Relaxed structures from a DFT study of P substituting for Ni at the coincidence interface of NiAl(110) with O-terminated α-quartz SiO2(0001)

They can include metastable forms and reference structures, such as a clean host or a free molecule. Learned potentials proposed many of the starting structures, and made any amorphous part.

A periodic cell (Al92Ni91O96PSi40), relaxed in r2SCAN with the first 54 atoms held:
320
Lattice="8.5906 0 0 0 20.2483 0 -0.2055 -1.1179 22.9978" pbc="T T T"
Al 0.323 1.729 0.011
Al 5.979 9.548 0.025
Al 0.394 13.598 -0.001
Ni 4.376 11.595 0.145
Ni 4.623 15.631 0.084
Ni 7.573 15.771 0.084
Al 6.074 5.73 0.183
Ni 1.766 19.882 0.2
Ni 4.412 19.917 0.238
Ni 7.407 20.069 0.189
Ni 7.306 3.6 0.286
Ni 2.131 4.267 0.263
Ni 1.568 7.398 0.301
Ni 7.726 11.599 0.334
Ni 4.506 3.777 0.377
Ni 7.671 7.635 0.387
Ni 3.167 9.546 0.438
Ni 1.755 11.624 0.533
O 2.204 10.683 20.132
Si 1.721 12.199 20.113
Si 6.151 -0.818 20.418
Si 1.805 7.101 20.401
Si 5.924 9.851 20.381
Si 6.051 14.707 20.443
Si 1.688 17.089 20.406
Si 5.831 4.633 20.533
Si 1.35 2.234 20.606
O 5.475 0.411 21.19
O 1.165 8.38 21.202
O 6.087 8.532 21.294
O 2.344 15.921 21.348
O 1.01 3.581 21.419
O 5.422 11.062 21.354
O 6.557 13.489 21.383
O 5.229 15.69 21.448
O 6.41 18.176 21.432
O 2.326 6.003 21.451
Al 2.36 9.73 21.535
O 0.728 17.831 21.503
O 6.87 3.853 21.569
O 1.46 12.817 21.64
O 1.416 0.973 21.668
O 4.889 5.296 21.715
Al -0.101 4.444 22.546
Al 3.287 5 22.596
Al 5.874 12.322 22.563
Al 5.809 16.915 22.613
Al 5.644 0.659 22.918
Al 0.334 8.46 22.94
Al 3.006 16.685 22.894
Al 0.069 16.781 22.876
Al 2.833 0.674 22.972
Al 2.891 12.56 22.989
Ni 1.487 14.754 22.977
Ni 4.696 13.75 1.817
Ni 4.656 17.812 1.827
Ni 7.37 17.835 1.767
Ni 7.418 13.753 1.906
Al 3.167 15.768 1.93
Ni 1.728 17.791 1.898
Ni 7.415 1.675 1.993
Al 0.362 3.681 2.024
Al 0.319 15.761 1.96
Al 6.054 15.784 1.96
Al 0.264 19.848 2.033
Al 5.994 19.891 2.045
Ni 1.718 1.58 2.051
Ni 4.559 1.635 2.057
Ni 4.492 5.693 2.07
Ni 7.557 5.678 2.067
Al 6.004 7.671 2.084
Al 3.192 7.759 2.064
Ni 7.473 9.682 2.056
Al 6.043 11.731 2.064
Ni 1.748 13.731 2.084
Al 3.118 19.841 2.11
Al 3.11 3.626 2.245
Al 5.999 3.696 2.197
Ni 1.756 5.727 2.181
Ni 4.718 9.731 2.19
Al 3.269 11.719 2.247
Al 0.374 7.74 2.267
Ni 1.699 9.764 2.331
Al 0.275 11.745 2.314
Ni 1.734 15.796 3.937
Ni 4.61 15.826 3.944
Al 0.245 17.817 3.905
Al 3.18 17.819 3.922
Al 6.02 17.843 3.943
Al 3.218 13.798 4.047
Al 6.018 13.803 4.034
Ni 7.436 15.811 3.976
Ni 4.59 19.858 4.042
Ni 7.439 19.868 4.034
Al 0.274 1.648 4.054
Al 3.129 1.64 4.104
Al 6.023 1.655 4.08
Ni 7.493 3.676 4.099
Al 0.311 5.704 4.147
Al 6.032 5.693 4.107
Ni 4.608 7.702 4.088
Ni 7.436 7.705 4.111
Al 0.27 13.804 4.081
Ni 1.675 19.84 4.056
Ni 1.675 3.671 4.169
Ni 4.579 3.675 4.155
Al 3.155 5.705 4.163
Ni 1.79 7.738 4.178
Al 3.216 9.75 4.208
Al 6.06 9.745 4.168
Al 0.274 9.757 4.22
Ni 1.768 11.775 4.233
Ni 4.657 11.771 4.213
Ni 7.406 11.804 4.214
Ni 1.705 17.891 5.864
Al 0.331 15.837 6.006
Al 3.116 15.848 5.983
Al 5.997 15.86 6.001
Ni 4.566 17.902 5.992
Ni 7.435 17.852 5.971
Al 3.127 19.928 6.031
Al 6.025 19.9 6.048
Ni 1.662 1.675 6.13
Ni 4.587 1.722 6.083
Ni 7.476 1.69 6.113
Ni 7.484 5.741 6.148
Al 6.025 7.745 6.141
Ni 1.756 13.773 6.068
Ni 4.579 13.847 6.14
Ni 7.435 13.849 6.149
Al 0.256 19.9 6.057
Al 0.299 3.727 6.196
Al 3.109 3.711 6.155
Al 6.058 3.708 6.15
Ni 4.6 5.702 6.153
Ni 1.71 5.767 6.187
Al 0.3 7.774 6.168
Al 3.196 7.758 6.164
Ni 1.738 9.799 6.216
Ni 4.628 9.78 6.236
Ni 7.456 9.793 6.196
Al 0.283 11.814 6.231
Al 3.198 11.799 6.214
Al 6.036 11.839 6.245
Al 0.333 17.845 7.883
Al 3.042 17.92 7.884
Ni 4.549 -0.335 7.986
Ni 4.494 15.916 7.962
Ni 7.456 15.898 7.956
Ni 1.671 -0.31 8.094
Ni 7.46 -0.338 8.088
Al 6.023 1.644 8.056
Al 3.127 1.688 8.054
Ni 4.538 3.713 8.116
Al 6.077 5.742 8.112
Ni 1.785 7.804 8.136
Ni 7.434 7.804 8.14
Al 0.341 13.941 8.084
Al 3.179 13.886 8.143
Al 5.964 17.905 8.064
Al 0.273 1.692 8.182
Ni 7.532 3.724 8.229
Al 3.151 5.749 8.156
Al 0.274 5.801 8.23
Ni 4.597 7.77 8.171
Al 0.295 9.818 8.22
Al 3.175 9.815 8.201
Al 6.062 9.828 8.19
Al 5.931 13.939 8.242
Ni 1.71 3.743 8.294
Ni 4.615 11.834 8.28
Ni 1.766 11.904 8.255
Ni 7.428 11.897 8.319
P 2.743 16.038 9.572
Ni 4.321 17.719 9.827
Ni 7.588 17.958 9.759
Ni 4.585 1.697 9.908
Ni 7.487 13.942 9.922
Ni 6.105 15.978 9.912
Ni 1.619 18.011 9.925
Ni 1.807 1.694 10.004
Ni 7.315 1.707 10.024
Ni 1.753 5.758 10.04
Ni 4.666 5.803 9.97
Ni 4.655 9.771 10.033
Ni 1.742 13.97 9.995
Al 3.268 -0.347 10.143
Al 5.974 3.708 10.05
Ni 7.397 5.712 10.147
Ni 0.323 7.753 10.055
Ni 7.439 9.745 10.113
Ni 1.742 9.856 10.071
Ni 5.883 19.746 10.128
Al 6.085 7.784 10.228
Al 3.242 11.798 10.343
Al 0.326 11.935 10.323
Al 0.179 15.982 10.313
Al 0.114 -0.242 10.365
Al 3.135 7.783 10.408
Al 3.239 3.765 10.468
Al 6.06 11.892 10.545
Al 0.358 3.655 10.571
Al 4.266 15.788 11.424
Al 6.139 17.771 11.623
O 7.708 11.347 11.682
O 4.583 12.328 11.691
Al 5.583 1.032 11.959
O 0.21 15.442 12.003
Al 0.954 8.011 12.216
Al 1.326 18.485 12.221
O 0.252 -0.333 12.319
O 0.627 4.197 12.284
O 3.631 4.159 12.255
Al 5.256 5.412 12.292
O 7.063 5.624 12.316
O 2.783 8.001 12.286
O 3.369 14.578 12.304
O 4.577 17.189 12.562
O 7.047 1.519 12.778
O 2.792 19.158 12.875
Si 4.114 13.317 12.954
O 7.17 17.378 12.978
O 4.405 1.696 13.058
O 0.491 9.417 13.091
Si 8.343 5.187 13.177
O 4.956 6.837 13.203
Si 8.212 10.745 13.159
Si 8.222 16.22 13.259
Si 8.231 0.701 13.444
Si 4.011 3.155 13.485
Si 3.831 7.875 13.546
Si 3.979 18.349 13.544
O 0.644 6.599 13.688
O 5.424 13.945 13.689
O 0.977 17.254 13.694
O 0.506 11.949 13.812
O 5.23 19.345 13.824
O 5.306 4.149 13.926
O 3.144 12.47 13.942
O 0.776 1.706 13.984
O 4.469 9.306 13.959
O 6.864 10.435 13.977
O 7.701 15.184 14.399
O 7.804 4.584 14.598
O 7.65 -0.193 14.686
O 2.951 3.068 14.697
O 2.96 7.296 14.782
Si 1.803 12.083 14.784
Si 5.749 9.702 14.869
Si 6.302 14.529 14.923
O 3.389 17.602 14.86
Si 6.158 -0.614 15.14
Si 1.825 17.309 15.141
Si 1.754 2.091 15.197
Si 6.318 4.402 15.211
Si 1.453 6.931 15.166
O 1.975 10.666 15.54
O 6.297 8.361 15.61
O 1.589 15.859 15.721
O 2.26 0.698 15.835
O 5.543 15.683 15.781
O 5.45 0.592 15.94
O 0.873 8.238 15.916
O 1.524 13.23 15.886
O 6.541 13.238 15.851
O 5.847 5.735 15.976
O 5.321 10.798 15.963
O 6.166 18.29 15.999
O 1.229 18.483 16.05
O 1.46 5.616 16.082
O 6.22 3.117 16.152
O 1.012 2.963 16.342
Si 1.49 9.579 16.633
Si 6.06 7.179 16.686
Si 5.774 12.129 16.746
Si 1.55 14.6 16.722
Si 1.758 -0.45 16.85
Si 5.793 16.935 16.788
Si 5.686 1.818 16.953
Si 1.268 4.363 17.099
O 4.394 12.683 17.362
O 2.795 9.199 17.494
O 7.381 7.059 17.618
O 4.762 7.48 17.591
O 0.318 10.194 17.557
O 0.206 14.692 17.615
O 2.88 14.749 17.624
O 3.043 -0.849 17.722
O 0.519 0.077 17.719
O 4.274 2.183 17.654
O 7.099 16.685 17.701
O 4.442 17.144 17.664
O -0.09 4.651 17.939
O 6.814 11.794 17.904
O 6.798 1.394 18.021
O 2.603 4.225 18.035
Si 3.843 13.746 18.436
Si 3.879 8.518 18.463
Si 8.052 11.073 18.609
Si 8.169 15.85 18.557
Si 3.895 18.356 18.604
Si 7.958 5.99 18.679
Si 8.068 0.738 18.752
Si 3.615 3.162 18.753
O 0.83 16.724 19.085
O 4.849 9.599 19.174
O 0.365 12.264 19.248
O 5.116 14.416 19.155
O 5.222 19.054 19.156
O 0.661 6.587 19.41
O 0.192 1.952 19.534
O 4.859 3.877 19.509
O 3.088 7.678 19.602
O 2.922 13.1 19.57
O 6.756 5.642 19.697
O 7.595 -0.398 19.787
O 2.773 2.321 19.842
O 7.4 10.146 19.753
O 2.96 17.916 19.84
O 7.432 15.317 19.875

A periodic cell (Al92Ni91O96PSi40), relaxed in r2SCAN with the first 54 atoms held:
320
Lattice="8.5906 0 0 0 20.2483 0 -0.2055 -1.1179 22.9978" pbc="T T T"
Al 0.323 1.729 0.011
Al 5.979 9.548 0.025
Al 0.394 13.598 -0.001
Ni 4.376 11.595 0.145
Ni 4.623 15.631 0.084
Ni 7.573 15.771 0.084
Al 6.074 5.73 0.183
Ni 1.766 19.882 0.2
Ni 4.412 19.917 0.238
Ni 7.407 20.069 0.189
Ni 7.306 3.6 0.286
Ni 2.131 4.267 0.263
Ni 1.568 7.398 0.301
Ni 7.726 11.599 0.334
Ni 4.506 3.777 0.377
Ni 7.671 7.635 0.387
Ni 3.167 9.546 0.438
Ni 1.755 11.624 0.533
O 2.204 10.683 20.132
Si 1.721 12.199 20.113
Si 6.151 -0.818 20.418
Si 1.805 7.101 20.401
Si 5.924 9.851 20.381
Si 6.051 14.707 20.443
Si 1.688 17.089 20.406
Si 5.831 4.633 20.533
Si 1.35 2.234 20.606
O 5.475 0.411 21.19
O 1.165 8.38 21.202
O 6.087 8.532 21.294
O 2.344 15.921 21.348
O 1.01 3.581 21.419
O 5.422 11.062 21.354
O 6.557 13.489 21.383
O 5.229 15.69 21.448
O 6.41 18.176 21.432
O 2.326 6.003 21.451
Al 2.36 9.73 21.535
O 0.728 17.831 21.503
O 6.87 3.853 21.569
O 1.46 12.817 21.64
O 1.416 0.973 21.668
O 4.889 5.296 21.715
Al -0.101 4.444 22.546
Al 3.287 5 22.596
Al 5.874 12.322 22.563
Al 5.809 16.915 22.613
Al 5.644 0.659 22.918
Al 0.334 8.46 22.94
Al 3.006 16.685 22.894
Al 0.069 16.781 22.876
Al 2.833 0.674 22.972
Al 2.891 12.56 22.989
Ni 1.487 14.754 22.977
Ni 4.705 13.745 1.802
Ni 4.661 17.809 1.829
Ni 7.377 17.829 1.773
Ni 7.421 13.752 1.898
Al 3.175 15.766 1.937
Ni 1.731 17.785 1.902
Ni 1.72 1.581 2.047
Ni 7.422 1.672 1.994
Al 0.362 3.678 2.021
Al 0.325 15.758 1.968
Al 6.056 15.783 1.969
Al 0.27 19.84 2.039
Al 6.003 19.885 2.05
Ni 4.562 1.623 2.069
Ni 4.491 5.689 2.064
Ni 7.552 5.671 2.071
Al 6.001 7.668 2.084
Al 3.192 7.754 2.064
Ni 7.476 9.677 2.056
Al 6.045 11.725 2.054
Ni 1.748 13.728 2.079
Al 3.118 19.833 2.113
Al 3.115 3.619 2.244
Al 5.997 3.686 2.197
Ni 1.758 5.719 2.184
Ni 4.715 9.732 2.199
Al 3.267 11.711 2.239
Al 0.371 7.727 2.268
Ni 1.691 9.748 2.321
Al 0.277 11.74 2.309
Ni 1.754 15.784 3.95
Al 0.275 17.806 3.936
Al 3.175 17.809 3.929
Al 6.045 17.836 3.945
Al 3.221 13.791 4.031
Al 6.031 13.795 4.005
Ni 4.622 15.822 3.973
Ni 7.446 15.804 3.992
Ni 4.592 19.843 4.04
Ni 7.463 19.853 4.048
Al 0.282 1.636 4.057
Al 3.131 1.629 4.109
Al 6.03 1.643 4.081
Ni 7.497 3.662 4.095
Al 0.312 5.694 4.149
Al 6.028 5.68 4.107
Ni 4.604 7.687 4.09
Ni 7.435 7.689 4.114
Al 0.281 13.797 4.087
Ni 1.682 19.84 4.069
Ni 1.677 3.667 4.16
Ni 4.579 3.659 4.157
Al 3.155 5.695 4.164
Ni 1.787 7.729 4.182
Al 0.273 9.745 4.216
Al 3.209 9.736 4.204
Al 6.061 9.728 4.167
Ni 1.764 11.765 4.215
Ni 4.662 11.76 4.192
Ni 7.41 11.79 4.195
Ni 1.747 17.837 5.926
Ni 4.583 17.913 5.945
Al 0.358 15.822 6.016
Al 3.197 15.826 6.033
Al 6.006 15.842 6.028
Ni 7.468 17.827 6.008
Al 6.041 19.895 6.036
Ni 1.669 1.663 6.123
Ni 4.588 1.701 6.092
Ni 7.487 1.668 6.112
Al 6.06 3.693 6.148
Ni 7.481 5.722 6.147
Al 6.021 7.733 6.144
Ni 1.791 13.799 6.072
Ni 4.615 13.774 6.062
Ni 7.415 13.839 6.136
Al 0.286 19.868 6.088
Al 3.127 19.91 6.051
Al 0.302 3.713 6.192
Al 3.109 3.699 6.154
Ni 4.596 5.689 6.153
Ni 1.711 5.755 6.193
Al 3.191 7.748 6.168
Al 0.293 7.758 6.175
Ni 1.719 9.783 6.219
Ni 4.627 9.77 6.236
Ni 7.457 9.771 6.195
Al 0.285 11.806 6.207
Al 3.182 11.769 6.176
Al 6.048 11.803 6.217
Al 3.099 17.914 7.918
Ni 4.584 -0.351 7.984
Ni 7.604 15.872 7.993
Al 5.974 17.832 7.965
Al 0.359 17.887 8
Ni 7.442 -0.351 8.088
Al 6.03 1.648 8.059
Al 3.128 1.682 8.055
Ni 4.538 3.718 8.113
Al 6.074 5.739 8.109
Ni 1.777 7.795 8.148
Al 0.34 13.848 8.064
Al 3.179 13.78 8.075
Ni 1.679 -0.322 8.189
Al 0.276 1.683 8.173
Ni 7.535 3.728 8.221
Al 3.149 5.747 8.165
Al 0.268 5.799 8.229
Ni 4.594 7.769 8.179
Ni 7.418 7.801 8.158
Al 0.261 9.8 8.242
Al 3.177 9.798 8.188
Al 6.047 9.819 8.193
Ni 1.735 11.825 8.24
Ni 4.603 11.839 8.221
Al 5.905 14.001 8.169
Ni 1.775 15.86 8.217
Ni 1.71 3.742 8.295
Ni 7.417 11.888 8.287
P 3.796 15.799 9.306
Ni 5.944 15.964 9.715
Ni 4.444 17.884 9.783
Ni 7.428 17.955 9.776
Ni 4.584 1.74 9.901
Ni 7.46 13.905 9.879
Ni 1.792 1.701 10.007
Ni 7.34 1.739 10.019
Al 5.98 3.725 10.046
Ni 1.732 5.779 10.042
Ni 4.675 5.814 9.972
Ni 4.629 9.831 10.044
Ni 1.707 13.907 9.985
Al 3.268 -0.299 10.135
Ni 0.302 7.776 10.069
Ni 1.761 9.824 10.052
Ni 1.72 17.903 10.09
Ni 5.899 -0.415 10.155
Ni 7.395 5.735 10.152
Al 6.073 7.817 10.24
Ni 7.371 9.816 10.156
Al 0.079 -0.273 10.342
Al 3.16 11.826 10.319
Al 0.292 11.935 10.331
Al 0.114 15.998 10.272
Al 3.154 7.788 10.408
Al 5.869 12.046 10.372
Al 3.233 3.789 10.467
Al 0.36 3.669 10.578
Al 3.104 16.313 11.482
O 4.41 12.604 11.569
O 7.875 11.208 11.676
Al 5.975 17.798 11.655
Al 5.597 1.119 11.94
O 0.007 15.431 11.952
Al 0.973 7.969 12.233
O 0.178 -0.36 12.29
O 0.631 4.176 12.301
O 3.627 4.164 12.257
Al 5.263 5.398 12.293
O 7.071 5.599 12.312
O 2.801 7.95 12.278
O 2.957 14.754 12.28
Al 1.297 18.497 12.294
O 4.34 17.27 12.492
O 7.043 1.555 12.809
Si 3.89 13.563 12.842
O 6.978 17.316 12.991
O 4.397 1.698 13.06
O 2.642 19.241 13.109
Si 8.345 5.168 13.187
O 4.98 6.819 13.21
O 0.564 9.347 13.174
Si 8.265 10.667 13.178
Si 8.079 16.198 13.243
Si 8.204 0.684 13.441
Si 3.996 3.157 13.488
Si 3.841 7.845 13.545
O 5.186 14.232 13.567
Si 3.866 18.374 13.623
O 0.649 6.574 13.694
O 0.837 17.217 13.718
O 5.297 4.139 13.933
O 4.469 9.281 13.947
O 0.479 11.908 13.86
O 3.065 12.596 13.874
O 5.169 19.287 13.883
O 0.776 1.651 13.991
O 6.881 10.366 13.951
O 7.589 15.145 14.371
O 7.794 4.575 14.606
O 7.612 -0.233 14.661
O 2.929 3.062 14.69
O 2.97 7.26 14.777
Si 5.762 9.654 14.85
Si 1.799 12.099 14.776
Si 6.137 14.565 14.84
O 3.303 17.497 14.872
Si 6.132 -0.642 15.163
Si 1.744 2.074 15.199
Si 6.31 4.383 15.219
Si 1.458 6.927 15.171
Si 1.722 17.277 15.159
O 2.048 10.683 15.525
O 6.303 8.305 15.58
O 6.322 13.185 15.64
O 5.487 15.685 15.816
O 1.471 15.845 15.771
O 2.266 0.701 15.86
O 0.9 8.25 15.908
O 1.5 13.211 15.91
O 5.441 0.575 15.954
O 5.832 5.7 16.004
O 5.326 10.718 15.975
O 6.16 18.28 16.047
O 1.18 18.495 16.04
O 6.222 3.091 16.148
O 1.446 5.618 16.095
O 0.996 2.958 16.332
Si 1.525 9.598 16.61
Si 6.062 7.155 16.686
Si 5.741 12.099 16.684
Si 1.53 14.571 16.753
Si 5.787 16.916 16.822
Si 1.747 -0.46 16.851
Si 5.684 1.804 16.961
Si 1.26 4.354 17.098
O 4.393 12.617 17.397
O 2.812 9.2 17.487
O 0.35 10.219 17.528
O 7.391 7.043 17.609
O 4.776 7.479 17.599
O 2.901 14.724 17.594
O 0.521 0.075 17.731
O 4.274 2.175 17.661
O 0.214 14.635 17.688
O 7.115 16.645 17.695
O 4.451 17.12 17.719
O 3.034 19.357 17.703
O 6.897 11.877 17.764
O 6.795 1.385 18.03
O 2.599 4.212 18.029
O -0.091 4.635 17.952
Si 3.852 13.723 18.432
Si 3.883 8.514 18.463
Si 8.055 11.104 18.553
Si 8.177 15.832 18.577
Si 3.893 18.351 18.619
Si 7.96 5.982 18.68
Si 8.068 0.735 18.759
Si 3.614 3.159 18.754
O 5.128 14.401 19.148
O 0.84 16.721 19.081
O 4.833 9.598 19.19
O 5.215 19.071 19.156
O 0.363 12.263 19.253
O 0.658 6.581 19.417
O 0.189 1.952 19.538
O 4.857 3.877 19.51
O 3.084 7.67 19.595
O 2.916 13.112 19.573
O 6.754 5.643 19.698
O 7.357 10.181 19.678
O 7.598 -0.403 19.794
O 2.773 2.319 19.845
O 7.432 15.339 19.905
O 2.956 17.934 19.86

A slab (Al92Ni91O96PSi40, net moment 1.9 μB), relaxed in r2SCAN with the first 54 atoms held:
320
Lattice="8.5906 0 0 0 20.2483 0 0 0 36.5" pbc="T T F"
Si 1.721 12.199 15.049
O 2.204 10.683 15.067
Si 1.805 7.101 15.336
Si 5.924 9.851 15.316
Si 1.688 17.089 15.341
Si 6.051 14.707 15.378
Si 6.151 19.43 15.353
Si 1.35 2.234 15.541
Si 5.831 4.633 15.468
O 5.475 0.411 16.125
O 1.165 8.38 16.137
O 6.087 8.532 16.229
O 5.422 11.062 16.289
O 6.557 13.489 16.318
O 2.344 15.921 16.283
O 1.01 3.581 16.354
O 2.326 6.003 16.386
O 5.229 15.69 16.383
O 0.728 17.831 16.438
O 6.41 18.176 16.367
O 6.87 3.853 16.504
Al 2.36 9.73 16.47
O 1.416 0.973 16.603
O 4.889 5.296 16.65
O 1.46 12.817 16.575
Al 8.49 4.444 17.481
Al 3.287 5 17.531
Al 5.874 12.322 17.498
Al 5.809 16.915 17.548
Al 3.006 16.685 17.829
Al 0.069 16.781 17.811
Al 0.117 0.612 17.944
Al 2.833 0.674 17.907
Al 5.644 0.659 17.853
Al 0.334 8.46 17.875
Al 0.188 12.48 17.932
Al 2.891 12.56 17.924
Ni 1.487 14.754 17.912
Al 5.774 8.43 17.958
Ni 4.417 14.513 18.017
Ni 7.367 14.653 18.017
Al 5.869 4.613 18.116
Ni 4.17 10.477 18.078
Ni 1.561 18.764 18.133
Ni 7.201 18.951 18.122
Ni 7.101 2.482 18.219
Ni 1.925 3.15 18.195
Ni 1.363 6.28 18.234
Ni 4.206 18.799 18.171
Ni 4.3 2.659 18.31
Ni 7.466 6.517 18.319
Ni 7.521 10.481 18.267
Ni 2.962 8.428 18.371
Ni 1.549 10.507 18.466
O 3.618 18.618 6.504
O 4.514 12.817 6.595
O 8.093 16.006 6.606
O 0.288 10.151 6.719
O 0.008 0.397 6.842
O 4.611 2.856 6.845
O 8.557 5.291 6.85
O 4.349 7.269 6.871
O 5.251 11.876 7.678
O 0.922 4.361 7.766
O 5.013 16.924 7.786
O 0.909 19.725 7.814
O 5.27 1.83 7.905
O 0.963 9.303 7.915
Si 7.526 16.323 8.05
Si 3.848 18.122 8.017
O 5.219 6.63 8.069
Si 4.05 12.868 8.144
Si 8.334 10.337 8.232
O 6.292 17.476 8.169
Si 8.286 0.37 8.428
Si 4.065 2.821 8.365
Si 8.296 5.2 8.441
Si 3.972 7.625 8.403
O 2.628 12.286 8.579
O 6.915 9.771 8.677
O 6.96 14.954 8.741
O 2.579 17.4 8.699
O 2.619 2.28 8.757
O 7.056 4.423 9.072
O 2.67 7.038 9.106
O 4.365 9.039 9.067
O 0.115 11.642 9.106
O 4.423 14.098 9.108
O 8.552 17.043 9.091
O 4.402 19.227 9.072
O 7.013 19.921 9.055
O 0.128 1.6 9.385
O 4.446 3.98 9.425
O 0.093 6.422 9.422
Si 5.734 9.573 9.749
Si 1.528 12.127 9.748
Si 5.807 14.618 9.796
Si 1.382 17.334 9.764
Si 5.694 19.638 9.929
Si 1.564 2.074 9.953
Si 5.845 4.386 10.13
Si 1.427 6.997 10.13
O 5.403 10.954 10.512
O 1.347 13.517 10.525
O 1.286 18.724 10.611
O 5.352 0.792 10.682
O 1.102 8.476 10.688
O 5.471 15.914 10.689
O 1.326 3.459 10.763
O 5.668 5.838 10.815
O 6.234 8.462 10.815
O 2.007 10.986 10.79
O 6.307 13.433 10.781
O 1.713 16.148 10.815
O 2.147 0.958 10.962
O 6.001 18.516 11.057
O 6.156 3.275 11.268
O 1.823 5.998 11.357
Si 1.655 9.665 11.636
Si 5.83 12.111 11.555
Si 1.589 14.735 11.551
Si 6.063 7.13 11.69
Si 5.789 17.074 11.746
Si 1.778 19.813 11.688
Si 5.726 1.824 11.849
Si 1.515 4.523 11.954
O 3.014 9.155 12.33
O 2.978 14.536 12.371
O 7.462 6.892 12.468
O 7.065 11.63 12.459
O 4.532 12.421 12.476
O 0.285 14.746 12.535
O 3.071 19.315 12.511
O 7.151 16.767 12.576
O 4.382 2.005 12.744
O 0.518 10.002 12.729
O 4.488 17.105 12.729
O 0.583 20.116 12.731
O 6.93 1.279 12.765
O 0.125 4.591 12.816
O 4.873 7.338 12.764
O 2.749 4.112 12.925
Si 3.886 13.626 13.338
Si 3.949 8.472 13.431
Si 8.174 15.881 13.443
Si 8.122 11.023 13.493
Si 3.877 18.368 13.532
Si 8.122 0.66 13.641
Si 8.047 5.868 13.562
Si 3.683 3.057 13.72
O 0.822 16.733 14.042
O 4.851 9.607 14.132
O 5.101 14.361 14.114
O 5.176 19.107 14.118
O 0.359 12.251 14.18
O 0.23 1.9 14.435
O 0.664 6.549 14.374
O 4.874 3.826 14.5
O 2.901 13.115 14.499
O 6.825 5.526 14.576
O 3.069 7.731 14.57
O 7.354 10.218 14.659
O 7.587 19.859 14.744
O 2.796 2.309 14.84
O 7.402 15.331 14.755
O 2.925 17.974 14.786
Ni 7.175 16.695 19.722
Ni 4.483 12.614 19.761
Ni 7.214 12.621 19.826
Ni 4.45 16.676 19.786
Ni 7.222 0.53 19.929
Al 0.115 14.63 19.91
Al 2.968 14.638 19.88
Al 5.849 14.649 19.913
Ni 1.529 16.651 19.854
Ni 1.52 0.441 19.985
Ni 4.358 0.496 19.988
Al 0.158 2.543 19.962
Ni 7.336 4.53 20.03
Ni 4.301 4.557 20.018
Al 5.811 6.532 20.038
Al 2.989 6.615 20.007
Ni 7.273 8.551 20
Al 5.838 10.59 19.977
Ni 1.549 12.599 20.011
Al 0.069 18.699 19.983
Al 5.793 18.744 19.987
Al 5.797 2.549 20.13
Ni 1.557 4.58 20.14
Ni 4.516 8.587 20.132
Al 2.922 18.689 20.055
Al 2.915 2.485 20.176
Al 0.156 6.572 20.217
Ni 1.477 8.595 20.247
Al 0.078 10.6 20.235
Al 3.056 10.56 20.166
Al 5.828 12.64 21.935
Ni 1.544 14.644 21.898
Ni 4.41 14.658 21.93
Al 0.081 16.663 21.905
Al 2.974 16.658 21.923
Al 5.821 16.682 21.913
Al 0.086 0.48 21.992
Al 2.951 0.47 22.048
Al 5.818 0.487 22.016
Ni 7.283 2.497 22.035
Ni 4.409 6.543 22.046
Al 3 12.639 21.983
Al 0.082 12.652 22
Ni 7.242 14.664 21.951
Ni 1.511 18.685 22.012
Ni 4.394 18.698 22.001
Ni 7.237 18.71 21.982
Ni 1.487 2.507 22.085
Ni 4.39 2.515 22.091
Al 0.102 4.532 22.119
Al 2.966 4.54 22.123
Al 5.831 4.526 22.076
Ni 7.23 6.529 22.093
Ni 1.587 6.562 22.139
Al 2.995 8.575 22.134
Al 5.864 8.564 22.106
Ni 1.558 10.611 22.137
Ni 4.454 10.598 22.093
Ni 7.213 10.619 22.107
Al 0.077 8.573 22.16
Ni 7.238 16.678 23.949
Ni 1.519 0.5 24.038
Ni 7.259 0.489 24.026
Ni 1.522 12.635 24.028
Ni 4.412 12.63 23.989
Ni 7.253 12.623 24.008
Al 0.081 14.654 23.993
Al 2.971 14.656 23.991
Al 5.826 14.667 23.988
Ni 1.547 16.661 23.959
Ni 4.381 16.69 23.992
Al 0.12 18.696 23.971
Al 2.956 18.699 24.039
Al 5.811 18.718 24.018
Ni 4.402 0.489 24.051
Al 0.09 2.526 24.103
Al 2.957 2.512 24.093
Al 5.84 2.498 24.103
Ni 4.416 4.518 24.139
Ni 1.532 4.554 24.15
Al 5.82 6.548 24.136
Al 0.1 6.556 24.129
Al 2.998 6.555 24.145
Ni 4.414 8.58 24.132
Al 0.1 10.606 24.119
Al 2.979 10.612 24.101
Al 5.829 10.597 24.108
Ni 7.252 4.533 24.17
Ni 1.535 8.583 24.169
Ni 7.262 8.576 24.155
Al 0.074 16.659 25.947
Ni 7.376 18.739 25.896
Al 0.13 0.509 26.034
Al 2.939 0.469 26.042
Al 5.816 12.614 25.987
Al 2.974 12.657 26.02
Ni 1.515 14.66 25.998
Al 5.822 16.793 25.989
Al 5.832 0.414 26.111
Ni 1.548 2.52 26.101
Ni 4.394 2.471 26.118
Ni 7.258 2.506 26.129
Al 2.978 4.525 26.147
Ni 1.565 6.57 26.13
Ni 7.244 6.565 26.135
Al 2.989 8.59 26.139
Al 5.811 8.591 26.14
Ni 1.542 10.608 26.127
Ni 4.389 10.624 26.104
Ni 7.253 10.611 26.118
Al 0.082 12.646 26.066
Ni 4.454 14.703 26.07
Ni 7.162 14.703 26.143
Al 2.938 16.662 26.086
Ni 1.504 18.669 26.069
Ni 4.322 18.7 26.091
Al 5.818 4.524 26.18
Al 0.11 4.559 26.185
Ni 4.401 6.548 26.198
Al 0.104 8.56 26.197
Ni 6.039 18.624 27.93
Ni 4.295 0.421 28.023
Ni 1.552 0.496 27.987
Ni 7.349 0.569 27.987
Ni 1.619 12.608 27.958
Ni 4.412 12.667 27.96
Ni 7.13 12.713 27.97
P 5.709 14.493 28.001
Ni 1.266 16.661 27.976
Ni 1.572 4.496 28.068
Ni 7.247 4.51 28.145
Ni 0.116 6.5 28.113
Ni 4.384 8.588 28.067
Ni 1.588 8.651 28.099
Ni 7.223 8.679 28.093
Al 0.196 14.496 28.141
Al 2.913 14.668 28.112
Ni 4.516 16.525 28.067
Al 2.889 18.623 28.122
Al 0.043 18.818 28.107
Al 0.13 2.517 28.229
Al 2.977 2.496 28.238
Al 5.806 2.451 28.169
Ni 4.371 4.573 28.163
Al 5.923 6.643 28.229
Al 2.994 10.632 28.233
Al 5.801 10.627 28.207
Al 0.087 10.709 28.182
Al 2.869 6.578 28.275
Al 7.166 16.592 28.35
Al 5.931 0.054 29.724
Al 0.093 8.051 29.783
Al 4.831 18.003 29.88
Al 5.829 4.525 30
